First-principles data

[r2SCAN and PBEsol+U] MnSc2Se2S2 (Cm) (remark: signs depend on the cell's orientation): piezoelectric constant e31 = 0.06 C m⁻², piezoelectric constant e32 = 0.12 C m⁻², piezoelectric constant e33 = -0.04 C m⁻², piezoelectric constant e35 = -0.10 C m⁻²
[r²SCAN] PbB4O7 (Pmn21) (remark: signs depend on the cell's orientation): piezoelectric constant e15 = 0.45 C m⁻², piezoelectric constant e24 = 0.49 C m⁻², piezoelectric constant e31 = 1.01 C m⁻², piezoelectric constant e32 = 1.03 C m⁻², piezoelectric constant e33 = 0.29 C m⁻²
[r²SCAN] ordered Ba0.5Sr0.5AgTeF (P4mm) (remark: signs depend on the cell's orientation): piezoelectric constant e15 = -0.09 C m⁻², piezoelectric constant e31 = -0.11 C m⁻², piezoelectric constant e33 = 0.06 C m⁻²
[r2SCAN+U and HSE06] CaLaMnSnO6 (P1) (remark: signs depend on the cell's orientation): piezoelectric constant e31 = 0.02 C m⁻², piezoelectric constant e32 = -0.05 C m⁻², piezoelectric constant e33 = 0.00 C m⁻², piezoelectric constant e34 = 0.00 C m⁻², piezoelectric constant e35 = -0.17 C m⁻², piezoelectric constant e36 = -0.07 C m⁻²
[r²SCAN] BaGaON (Pca21) (remark: signs depend on the cell's orientation): piezoelectric constant e15 = 0.48 C m⁻², piezoelectric constant e24 = 0.28 C m⁻², piezoelectric constant e31 = 0.08 C m⁻², piezoelectric constant e32 = 0.39 C m⁻², piezoelectric constant e33 = -0.29 C m⁻²
[r2SCAN and PBEsol+U] Y4MnOSe6 (P63mc) (remark: signs depend on the cell's orientation): piezoelectric constant e15 = -0.51 C m⁻², piezoelectric constant e31 = -0.07 C m⁻², piezoelectric constant e33 = -0.17 C m⁻²
[r2SCAN+rVV10 and r2SCAN] ZnIn3AsTe4 (P1) (remark: signs depend on the cell's orientation): piezoelectric constant e31 = 0.04 C m⁻², piezoelectric constant e32 = 0.03 C m⁻², piezoelectric constant e33 = -0.01 C m⁻², piezoelectric constant e34 = -0.03 C m⁻², piezoelectric constant e35 = 0.06 C m⁻², piezoelectric constant e36 = 0.07 C m⁻²
[r²SCAN] Cu2SiS3 (Cmc21) (remark: signs depend on the cell's orientation): piezoelectric constant e15 = -0.03 C m⁻², piezoelectric constant e24 = 0.05 C m⁻², piezoelectric constant e31 = -0.06 C m⁻², piezoelectric constant e32 = -0.15 C m⁻², piezoelectric constant e33 = -0.11 C m⁻²
[r²SCAN] LaCuZnP2 (P3m1) (remark: signs depend on the cell's orientation): piezoelectric constant e15 = 0.46 C m⁻², piezoelectric constant e22 = -0.07 C m⁻², piezoelectric constant e31 = -0.13 C m⁻², piezoelectric constant e33 = 0.22 C m⁻²
[r2SCAN+rVV10 and r2SCAN] Tl3TaSe4 (I-43m) (remark: signs depend on the cell's orientation): piezoelectric constant e14 = -0.46 C m⁻²
[r2SCAN+rVV10 and r2SCAN] ordered Hf0.5Zr0.5Se0.5S2.5 (Pm) (remark: signs depend on the cell's orientation): piezoelectric constant e31 = 0.03 C m⁻², piezoelectric constant e32 = 0.01 C m⁻², piezoelectric constant e33 = 0.07 C m⁻², piezoelectric constant e35 = 0.00 C m⁻²
[r2SCAN+rVV10 and r2SCAN] BaAu2GeSe2S2 (C2) (remark: signs depend on the cell's orientation): piezoelectric constant e34 = -0.07 C m⁻², piezoelectric constant e36 = -0.05 C m⁻²
[r2SCAN and PBEsol+U] MnGa2Se4 (I-42m) (remark: signs depend on the cell's orientation): piezoelectric constant e14 = -0.07 C m⁻², piezoelectric constant e36 = -0.02 C m⁻²
[r²SCAN] BaNb2N4 (Cc) (remark: signs depend on the cell's orientation): piezoelectric constant e31 = -0.08 C m⁻², piezoelectric constant e32 = -0.30 C m⁻², piezoelectric constant e33 = -0.97 C m⁻², piezoelectric constant e35 = -0.12 C m⁻²
[r2SCAN+rVV10 and r2SCAN] InGa2Sb3 (Cc) (remark: signs depend on the cell's orientation): piezoelectric constant e31 = -0.12 C m⁻², piezoelectric constant e32 = -0.13 C m⁻², piezoelectric constant e33 = 0.24 C m⁻², piezoelectric constant e35 = 0.00 C m⁻²
[r2SCAN and PBEsol+U] Sr2MnHfS5 (Cmc21) (remark: signs depend on the cell's orientation): piezoelectric constant e15 = 0.28 C m⁻², piezoelectric constant e24 = 0.11 C m⁻², piezoelectric constant e31 = 0.26 C m⁻², piezoelectric constant e32 = 0.45 C m⁻², piezoelectric constant e33 = 0.98 C m⁻²
[r²SCAN] ordered PbZr0.5Ti0.5O3 (Cm) (remark: signs depend on the cell's orientation): piezoelectric constant e11 = 3.34 C m⁻², piezoelectric constant e12 = 1.54 C m⁻², piezoelectric constant e13 = -0.51 C m⁻², piezoelectric constant e15 = 0.74 C m⁻², piezoelectric constant e24 = -1.25 C m⁻², piezoelectric constant e26 = 5.78 C m⁻²
[r2SCAN+U and HSE06] BaLuFe4O7 (P21) (remark: signs depend on the cell's orientation): piezoelectric constant e14 = 0.25 C m⁻², piezoelectric constant e16 = -0.63 C m⁻², piezoelectric constant e21 = -0.50 C m⁻², piezoelectric constant e22 = -0.06 C m⁻², piezoelectric constant e23 = 0.50 C m⁻², piezoelectric constant e25 = 0.46 C m⁻²
[r²SCAN] Ta2NiRuSn2 (I-42d) (remark: signs depend on the cell's orientation): piezoelectric constant e14 = 0.89 C m⁻², piezoelectric constant e36 = 0.88 C m⁻²
[r²SCAN] Te2O5 (P21) (remark: signs depend on the cell's orientation): piezoelectric constant e34 = 0.91 C m⁻², piezoelectric constant e36 = -0.09 C m⁻²
[r²SCAN] CaP (P-62m) (remark: signs depend on the cell's orientation): piezoelectric constant e11 = -0.09 C m⁻²
[r2SCAN+rVV10 and PBEsol+U] Ba3V2S7 (P63) (remark: signs depend on the cell's orientation): piezoelectric constant e14 = 0.00 C m⁻², piezoelectric constant e15 = -0.08 C m⁻², piezoelectric constant e31 = -0.28 C m⁻², piezoelectric constant e33 = 0.23 C m⁻²
[r²SCAN] Ca3Al3TaSi2O14 (P321) (remark: signs depend on the cell's orientation): piezoelectric constant e11 = -0.31 C m⁻², piezoelectric constant e14 = 0.44 C m⁻²
[r2SCAN+rVV10 and r2SCAN] CdMoTeO6 (P-421m) (remark: signs depend on the cell's orientation): piezoelectric constant e14 = -0.70 C m⁻², piezoelectric constant e36 = -0.26 C m⁻²
[r2SCAN+rVV10 and r2SCAN] Ag2CdGeTe2Se2 (C2) (remark: signs depend on the cell's orientation): piezoelectric constant e14 = -0.10 C m⁻², piezoelectric constant e16 = 0.17 C m⁻², piezoelectric constant e21 = 0.18 C m⁻², piezoelectric constant e22 = 0.06 C m⁻², piezoelectric constant e23 = -0.15 C m⁻², piezoelectric constant e25 = -0.07 C m⁻²
[r²SCAN] ordered K0.5Li0.5NH2SO3 (P21) (remark: signs depend on the cell's orientation): piezoelectric constant e34 = 0.01 C m⁻², piezoelectric constant e36 = 0.04 C m⁻²
[r2SCAN+rVV10 and r2SCAN] ordered W0.5Mo0.5Te0.5Se1.5 (P-6m2) (remark: signs depend on the cell's orientation): piezoelectric constant e22 = 0.13 C m⁻²
[r²SCAN] NaGaO2 (Pna21) (remark: signs depend on the cell's orientation): piezoelectric constant e15 = -0.33 C m⁻², piezoelectric constant e24 = -0.32 C m⁻², piezoelectric constant e31 = -0.30 C m⁻², piezoelectric constant e32 = -0.57 C m⁻², piezoelectric constant e33 = 1.03 C m⁻²
[r²SCAN] hexagonal BiPO4 (P3121) (remark: signs depend on the cell's orientation): piezoelectric constant e11 = -1.45 C m⁻², piezoelectric constant e14 = -0.04 C m⁻²
[r2SCAN+U and PBEsol+U] Ba3TiMo2O9 (C2) (remark: signs depend on the cell's orientation): piezoelectric constant e14 = 0.35 C m⁻², piezoelectric constant e16 = -0.41 C m⁻², piezoelectric constant e21 = -0.53 C m⁻², piezoelectric constant e22 = -1.07 C m⁻², piezoelectric constant e23 = -0.58 C m⁻², piezoelectric constant e25 = 0.30 C m⁻²
[r²SCAN] Ga4B6O15 (R3) (remark: signs depend on the cell's orientation): piezoelectric constant e11 = 0.00 C m⁻², piezoelectric constant e14 = 0.02 C m⁻², piezoelectric constant e15 = -0.06 C m⁻², piezoelectric constant e22 = -0.18 C m⁻², piezoelectric constant e31 = -0.05 C m⁻², piezoelectric constant e33 = -0.01 C m⁻²
[r²SCAN] Cu4HfSe4 (I-42m) (remark: signs depend on the cell's orientation): piezoelectric constant e14 = 0.00 C m⁻², piezoelectric constant e36 = -0.10 C m⁻²